DFT results

At the PBEsol level, a single Al atom adsorbed on Mo(110) at a biaxial strain of −1.5% (remark: not checked against measurements) shows a lowest hopping diffusion barrier of 0.461 eV.
According to RPBE, a single Ag adatom on Al(111) under 3% of biaxial compression (remark: not checked against measurements) has a lowest hopping diffusion barrier of 0.061 eV.
At the r2SCAN+rVV10 level, a single Co adatom on Cu(111) with Pt in a quarter of its top layer (remark: not checked against measurements; the added element's arrangement is assumed) shows a lowest hopping diffusion barrier of 0.180 eV.